crystal; space group; case; method; result
Nb₂W₂VC₅; No. 156; -; HSE06; density of states within about 0.2 eV of the Fermi level 0.452 states/eV per atom
Mo₃HfCN₃; No. 99; -; HSE06; density of states within about 0.2 eV of the Fermi level 0.490 states/eV per atom
Hf₂In₂N; No. 166; lattice parameters set to Ti₂In₂N values; r2SCAN; density of states within about 0.2 eV of the Fermi level 0.344 states/eV per atom
TiRh₂; No. 65; -; r2SCAN; density of states within about 0.2 eV of the Fermi level 0.650 states/eV per atom
TiRh₇; No. 225; +3% biaxial (001) strain at constant perpendicular cell length; r2SCAN; "density of states within about 0.2 eV of the Fermi level 0.945 states/eV per atom; energy relative to the unstrained cell 43.10 meV/atom; mean in-plane stress, positive in tension 15.35 GPa"
Ti₃S₄Te₂; No. 164; -; rVV10; "density of states within about 0.2 eV of the Fermi level 0.435 states/eV per atom; shear modulus (Hill average) 21.34 GPa; Young's modulus (Hill average) 53.84 GPa; elastic constant C11 104.8 GPa; elastic constant C12 28.62 GPa; elastic constant C13 14.34 GPa"
SrLa₂Hg₃; No. 123; -; PBEsol; "density of states within about 0.2 eV of the Fermi level 0.999 states/eV per atom; shear modulus (Hill average) 19.65 GPa; Young's modulus (Hill average) 51.71 GPa; elastic constant C11 61.51 GPa; elastic constant C12 38.33 GPa; elastic constant C13 38.12 GPa"
Ba₂In; No. 140; -; HSE06; "density of states within about 0.2 eV of the Fermi level 0.760 states/eV per atom; shear modulus (Hill average) 8.67 GPa; Young's modulus (Hill average) 22.11 GPa; elastic constant C11 25.73 GPa; elastic constant C12 15.47 GPa; elastic constant C13 8.22 GPa"
B₄AlSb₃As₂; No. 44; +2.25% axial strain along [001] at fixed cross-section; HSE06; "density of states within about 0.2 eV of the Fermi level 0.034 states/eV per atom; energy relative to the unstrained cell 4.842 meV/atom; uniaxial stress, positive in tension 3.876 GPa"
PdNi2Ga; P4/mmm; -1.6% biaxial strain in the (110) plane; r2SCAN; "density of states within about 0.2 eV of the Fermi level 0.607 states/eV per atom; mean Fermi velocity 3.204 10⁵ m/s; spin polarisation near the Fermi level -63.50 %; largest spin moment on one atom 0.468 μB; energy relative to the unstrained cell 6.927 meV/atom; mean in-plane stress, positive in tension -5.614 GPa"
Pd5Sn; C2/m; +3% biaxial strain in the (010) plane, other dimensions held; HSE12s; "density of states within about 0.2 eV of the Fermi level 0.367 states/eV per atom; energy relative to the unstrained cell 26.71 meV/atom; mean in-plane stress, positive in tension 8.444 GPa"
ZrAuCu; No. 187; -; LDA; "density of states within about 0.2 eV of the Fermi level 0.585 states/eV per atom; mean Fermi velocity 5.146 10⁵ m/s"